dissociation of adsorbed SiF4 into adsorbed SiF3 and F on Ru(0001) by harmonic transition-state theory on RPBE//rev-vdW-DF2 (remark: DFT didn't follow the whole path; the reactant is unbound in this method, so this means little) -> log10(k_1/s⁻¹), forward step, T = 200 °C 1.4, log10(k_1/s⁻¹), forward step, T = 300 °C 3.2, log10(k_1/s⁻¹), forward step, T = 400 °C 4.5